{"formula": "InGaZnO4 (amorphous, quench rate = 270 K/ps)", "case": "In atom (with a share of the trapped electrons; neighbours O at 2.12, 2.15, 2.30 and 2.31 Å; nearest metal Zn at 2.66 Å; 1.88 Å from the defect) at an O vacancy holding one H (charge -1; as H on metal; the missing O was bonded to 2 In, 1 Ga and 1 Zn; nearest metals In at 1.9 Å, Ga at 1.9 Å, Zn at 2.0 Å, In at 2.7 Å and Ga at 3.6 Å)", "xc": "r2SCAN ΔSCF", "remark": "not checked against measurements; a learned potential made the glass; it may ionize in a larger cell; metals trap two of the electrons, and in HSE06 such forms are almost never as stable as charge +1; without the cell's charged background, about 0.2 eV higher per unit of positive charge", "In 3d core-level binding energy shift relative to the In average in the defect-free film [eV]": -0.74}